DFT results

Formula; Symmetry; Case; Theory; Remark; Result
Cs3RbCd2Pb2; Pm; Bi-for-Pb substitution (8-fold site), 1 out of 8; r2SCAN; -; "calculated largest spacing between adjacent energy levels near the Fermi level 0.338 eV; calculated occupied-unoccupied gap 0.000 eV"
RuCo4Cu9; P-6m2; Au substituting for Cu (site 3 of 5), 11.1% Au; PBEsol; -; "DOS within ~0.4 eV of EF 0.882 states/eV per atom; spin polarisation of the electronic states near the Fermi level -46.70 %; net spin magnetisation per cell 6.085 Bohr magnetons; max. atomic spin moment ms 1.653 Bohr magnetons"
Ca3Mg3In8; C2/m; neutral Mg-on-Ca antisite defect (17-fold site), relative to the pure elements, supercell of 28 atoms; GAM; doubtful: it includes the strain energy of another functional's geometry; ΔEf 1.2 eV
sodium carbodiimide; C2/m; (0 1 0) surface, 4.9-Å-thick slab; r²SCAN+rVV10; doubtful: it includes the strain energy of another functional's geometry; surface energy σ 0.4 J/m2
MgPdGa; Pnma; (0 1 0) surface, 4.2-Å-thick slab; PBEsol; -; calculated VBM–CBM gap 0.0 eV
BaCaFeN2; C2/m; -; PBEsol; not the ground state; incompressibility 59 GPa
BeCN2; I-4m2; (1 0 0) surface, 8.9-Å-thick slab; r²SCAN+rVV10; -; ionization potential 6.3 eV
LaScAu4In2; R-3m; Cd-for-Au substitution (14-fold site), 1 out of 16; PBEsol; -; DOS within ~0.4 eV of EF 0.431 states/eV per atom
B2 YIn; Pm-3m; neutral Y-on-In antisite defect, in the yttrium-rich limit, using a cell of 32 atoms; PBEsol; -; ΔEf 0.2 eV
Y2RhGa6; P-3; -; MGGAC; -; DOS within ~0.4 eV of EF 0.509 states/eV per atom
ScTi3Fe8; R3m; Mn-for-Fe substitution (site 1 of 4), 1 out of 24; PET-OMat-S (machine-learned potential); -; substitution energy E_sub 0.2 eV
HfTaNiSi2; C2/m; (0 1 0) surface, 7.6-Å-thick slab; r2SCAN; -; electron work function 4.5 eV
Sr5Ge2Sb; Fmmm; neutral vacancy on the Sr sublattice (14-fold site), 32-atom simulation cell; PBEsol; -; DOS within ~0.4 eV of EF 0.459 states/eV per atom
Ba3Au2Zn2As4; P-3m1; -; optB88-vdW; -; calculated occupied-unoccupied gap 0.000 eV
LaZnSi; I4_1md; neutral vacancy on the Si sublattice, relative to the pure elements, supercell of 30 atoms; PBEsol; -; ΔEf 2.4 eV
Hf3ZrN2; P-3m1; O-for-N substitution (next to 6 Hf), 1 out of 12; r²SCAN+rVV10; -; DOS within ~0.4 eV of EF 0.586 states/eV per atom